Relaxed structures from a DFT study of interstitial H near the interface of amorphous SiO2 on monolayer MoS2

They can include metastable forms and reference structures, such as a clean host or a free molecule. Learned potentials proposed many of the starting structures, and made any amorphous part.

A periodic cell (H17Mo32O172S64Si82, charge -1), relaxed in HSE06+D3(BJ):
367
Lattice="12.6898 10.9897 0 -12.6898 10.9897 0 0 0 22.2049" pbc="T T T"
H -1.241 17.241 0.4
S -2.174 16.683 1.27
S -0.767 2.849 1.532
S -5.53 5.586 1.534
S -2.353 5.591 1.538
S 0.815 5.598 1.547
S -7.111 8.349 1.54
S -0.79 8.337 1.548
S 5.563 8.325 1.544
S 8.718 8.339 1.513
S -3.944 8.35 1.541
S -11.864 11.104 1.536
S -8.7 11.106 1.55
S -2.377 11.089 1.546
S 0.795 11.086 1.533
S 3.969 11.087 1.522
S 7.145 11.085 1.518
S 10.334 11.087 1.513
S -0.798 13.819 1.514
S 2.394 13.843 1.514
S 5.571 13.836 1.522
S 8.746 13.83 1.523
S 0.857 16.604 1.504
S 3.996 16.587 1.526
S -0.751 19.359 1.514
S 2.405 2.859 1.552
S 3.989 5.587 1.562
S 2.397 8.337 1.572
S -5.537 11.105 1.555
S -7.11 13.846 1.583
S -3.96 13.886 1.599
S -5.493 16.541 1.6
S 2.426 19.347 1.556
Mo 8.74 10.166 3.043
Mo -0.763 15.703 2.993
Mo -2.338 18.407 2.996
Mo 0.815 1.936 3.077
Mo -3.943 4.667 3.065
Mo -0.776 4.679 3.072
Mo 2.392 4.684 3.096
Mo -5.523 7.419 3.066
Mo -2.37 7.42 3.078
Mo 0.797 7.425 3.087
Mo 3.977 7.42 3.091
Mo 7.155 7.414 3.078
Mo -10.287 10.187 3.083
Mo -7.122 10.178 3.085
Mo -3.959 10.164 3.083
Mo -0.785 10.17 3.079
Mo 2.386 10.186 3.074
Mo 5.558 10.178 3.06
Mo -8.708 12.928 3.096
Mo -5.536 12.912 3.121
Mo -2.378 12.917 3.086
Mo 0.807 12.93 3.051
Mo 3.978 12.925 3.052
Mo 7.156 12.916 3.057
Mo 10.328 12.914 3.059
Mo -7.133 15.673 3.123
Mo 2.41 15.671 3.059
Mo 5.571 15.663 3.064
Mo 0.824 18.425 3.056
Mo 3.995 18.408 3.072
Mo -0.769 21.172 3.06
Mo -3.992 15.636 3.241
S -0.78 2.849 4.59
S 2.389 2.848 4.628
S -5.529 5.582 4.601
S -2.369 5.583 4.605
S 0.794 5.596 4.626
S 3.964 5.602 4.644
S -7.108 8.326 4.595
S -3.955 8.328 4.613
S -0.788 8.34 4.621
S 5.576 8.347 4.592
S 8.762 8.331 4.572
S 2.386 8.355 4.618
S -11.885 11.093 4.615
S -8.71 11.099 4.621
S -5.541 11.07 4.636
S -2.377 11.076 4.602
S 0.801 11.11 4.605
S 3.976 11.11 4.594
S 7.158 11.081 4.589
S 10.313 11.07 4.576
S 2.392 13.838 4.592
S 5.567 13.828 4.595
S 8.743 13.822 4.599
S -0.771 13.877 4.557
S -2.321 16.606 4.567
S 0.801 16.584 4.578
S 3.988 16.575 4.606
S -0.786 19.323 4.576
S 2.4 19.33 4.608
S -7.131 13.832 4.65
S -3.943 13.777 4.688
S -5.577 16.616 4.682
H -7.782 8.894 6.685
H 4.959 8.949 6.655
H -1.693 17.364 6.733
O -1.32 12.268 7.127
O 11.057 12.4 7.117
H -0.914 6.667 7.152
H -2.167 11.825 7.159
O -8.098 9.526 7.338
O 4.645 9.574 7.317
H 10.85 11.52 7.437
O -1.725 3.975 7.695
H -2.497 8.286 7.691
O -3.056 9.077 7.712
O -1.745 14.898 7.678
O -1.696 17.547 7.684
H -2.425 19.298 7.737
O -1.638 6.648 7.782
O 9.725 9.112 7.791
O 0.609 2.716 7.912
O 0.673 13.748 7.913
Si -1.022 2.566 8.046
O -5.522 9.85 8
O 7.216 9.834 8.024
Si -0.947 13.54 8.028
Si -7.065 10.09 8.428
Si 5.669 10.085 8.441
Si -1.854 5.281 8.643
Si -1.877 16.22 8.61
Si -4.299 9.072 8.728
O -7.424 11.645 8.678
O 5.316 11.634 8.738
Si 8.433 9.05 8.754
O -9.609 13.13 8.861
O 3.127 13.138 8.889
O 8.034 7.53 9.135
Si 1.527 2.327 9.197
O -3.346 5.349 9.248
O -4.717 7.577 9.179
Si 1.569 13.335 9.207
O -3.354 16.243 9.275
O -6.06 5.392 9.523
Si -8.148 12.812 9.5
Si 4.583 12.813 9.535
O -7.204 14.11 9.453
O 5.531 14.108 9.483
O -6.066 16.369 9.498
O -1.305 2.232 9.627
O -1.271 13.228 9.608
O -0.701 16.165 9.719
O 0.91 0.91 9.761
O -0.7 5.152 9.767
Si -4.654 6.118 9.825
O -7.206 9.314 9.834
O 5.497 9.261 9.818
O 0.947 11.914 9.754
Si -4.646 17.069 9.806
O -3.947 9.859 10.092
O 8.736 9.799 10.153
O 1.291 3.462 10.349
O 4.062 5.132 10.275
O 1.302 14.472 10.35
Si -7.155 15.482 10.29
Si 5.547 15.485 10.313
O 4.063 16.101 10.283
O -1.484 10.748 10.423
O 11.185 10.746 10.434
Si -0.529 12.05 10.436
O 1.658 17.053 10.426
Si -0.555 1.062 10.459
O 1.656 6.048 10.451
Si 0.577 4.872 10.701
Si 0.57 15.882 10.666
O 3.713 18.611 10.725
O 3.688 7.636 10.753
Si -2.988 10.706 11.032
Si 3.137 17.164 11.05
Si 3.138 6.179 11.066
Si -8.16 8.938 11.052
Si 4.542 8.938 11.051
Si 9.688 10.686 11.064
O -3.563 12.229 11.136
O -8.302 12.501 11.081
O 4.416 12.525 11.119
O 9.098 12.204 11.152
O -9.243 10.107 11.32
O 3.482 10.13 11.303
O -4.563 6.053 11.443
O -4.584 17.034 11.427
O -6.829 15.327 11.877
O 5.868 15.345 11.904
O -0.248 1.461 12
O -2.123 5.97 12.016
O -0.23 12.441 11.983
O -2.142 16.977 11.995
Si -8.952 11.474 12.133
Si 3.756 11.48 12.147
O -3.522 3.647 12.203
O -3.522 14.644 12.216
O 0.184 4.982 12.287
O 0.167 15.995 12.251
Si -3.527 5.268 12.387
O -7.204 8.76 12.353
O 5.498 8.766 12.353
O -5.685 13.128 12.429
Si -4.064 13.128 12.384
O 6.997 13.136 12.45
Si 8.616 13.125 12.393
Si -3.541 16.267 12.377
O -2.979 10.078 12.532
O 0.76 10.053 12.522
O 0.746 21.055 12.521
O 9.726 10.082 12.572
O 3.112 5.93 12.676
O -10.325 12.115 12.677
O 2.373 12.107 12.682
O 3.099 16.927 12.661
O -0.162 7.598 12.769
O -0.178 18.605 12.75
Si -0.795 6.12 12.914
Si -11.853 11.646 12.888
Si 0.844 11.638 12.88
Si -0.811 17.126 12.887
Si -6.615 14.279 13.075
Si 6.074 14.29 13.099
O -7.916 11.071 13.315
O 4.774 11.063 13.339
Si 0.7 8.755 13.475
Si -6.902 9.825 13.536
Si 5.796 9.821 13.546
O -5.386 10.341 13.538
O 7.309 10.347 13.549
Si 0.688 19.751 13.467
O 2.205 8.189 13.716
O -3.603 12.309 13.723
O 9.086 12.321 13.737
O -8.006 13.759 13.727
O 4.683 13.768 13.748
O 2.192 19.183 13.704
Si -3.829 10.691 13.779
Si 8.862 10.702 13.805
O -3.793 5.568 13.94
O -3.807 16.584 13.928
Si 2.769 17.704 14.037
Si 2.778 6.71 14.051
O -5.802 14.899 14.34
O 0.431 0.871 14.425
O 0.431 11.856 14.415
O 6.889 14.902 14.367
O -1.27 16.975 14.437
O -1.26 5.973 14.461
O 1.62 5.977 14.938
O 4.148 6.819 14.918
O -7.161 9.094 14.94
O 5.545 9.079 14.945
O 0.069 9.274 14.888
O 1.614 16.972 14.929
O 4.142 17.814 14.899
O 0.062 20.264 14.884
Si -2.759 6.026 15.086
Si -2.766 17.035 15.069
O 2.839 3.814 15.247
O -3.322 10.064 15.159
O 9.36 10.089 15.193
Si -8.595 13.826 15.239
Si 4.095 13.835 15.26
O 2.847 14.821 15.268
O -3.332 7.463 15.537
O -3.333 18.473 15.526
Si 0.288 10.732 15.566
Si 0.291 21.717 15.569
Si -7.867 7.953 15.828
Si 4.828 7.952 15.842
O -9.071 12.38 15.761
O 3.612 12.389 15.775
Si -5.898 14.665 15.939
Si 1.829 4.789 16.022
Si 6.794 14.663 15.965
Si 1.821 15.794 16.024
O -7.467 14.416 16.247
O -2.738 4.999 16.328
Si -3.431 8.896 16.262
Si 9.255 8.902 16.276
O 5.225 14.415 16.272
O -2.742 16.006 16.31
O -11.021 10.701 16.402
O 1.658 10.713 16.411
O -5.064 13.346 16.4
O 7.627 13.34 16.421
O 0.536 3.913 16.496
O -0.905 11.206 16.499
O 11.796 11.197 16.512
O 0.531 14.91 16.492
O -9.015 8.667 16.712
O 3.679 8.68 16.715
O -5.287 4.906 16.827
O -5.294 15.902 16.797
O -6.75 7.382 16.869
O 5.936 7.384 16.895
Si -9.989 11.805 16.956
Si 2.692 11.814 16.968
O -4.826 9.121 17.078
O 7.863 9.118 17.099
O -2.166 8.931 17.243
O -2.165 19.915 17.253
O 2.47 5.401 17.381
O 2.445 16.419 17.386
Si -3.809 4.899 17.536
Si -3.819 15.902 17.513
O -3.064 12.103 17.575
O 9.635 12.097 17.584
O 1.903 2.006 17.691
O 1.896 13.008 17.701
Si -4.302 13.091 17.819
Si 8.394 13.079 17.836
Si 0.64 3.014 17.867
Si -6.008 8.384 17.93
Si -1.513 11.813 17.855
Si 11.185 11.806 17.867
Si 0.629 14.013 17.865
Si 6.677 8.389 17.952
O -9.046 11.033 18.009
O 3.633 11.041 18.02
Si -8.828 9.433 18.127
Si 3.857 9.441 18.134
O -0.691 2.176 18.216
O -0.702 13.173 18.206
O -3.698 3.511 18.348
O -3.704 14.515 18.326
O -3.497 6.124 18.508
O -7.238 9.294 18.521
O 5.448 9.306 18.533
O -3.52 17.133 18.481
O -0.02 8.509 18.713
Si -1.534 9.083 18.721
O -0.019 19.489 18.719
Si -1.533 20.066 18.73
H -5.867 11.786 18.786
H 6.827 11.772 18.8
O -5.316 12.551 18.949
Si 2.119 5.229 18.971
O -1.427 10.685 19.022
O 11.267 10.677 19.034
O 7.386 12.531 18.968
Si 2.106 16.227 18.976
O 1.012 4.03 19.068
O -9.961 8.836 19.103
O 2.724 8.84 19.107
O 0.992 15.034 19.066
O -5.27 7.79 19.235
O 7.411 7.802 19.262
O 1.507 6.58 19.563
Si 1.311 8.18 19.596
H 3.897 15.059 19.65
O 1.51 17.574 19.594
Si 1.316 19.174 19.601
H 3.916 4.088 19.676
Si -3.799 7.221 19.657
O -2.583 8.305 19.689
Si -3.806 18.208 19.655
O -2.583 19.285 19.696
O 3.45 4.909 19.824
O 3.442 15.884 19.813
O -3.857 6.584 21.123
O 0.953 8.741 21.054
O -3.838 17.544 21.108
O 0.963 19.758 21.052
H -4.656 6.171 21.457
H -4.619 17.125 21.474
H 1.593 8.643 21.768
H 1.609 19.673 21.762
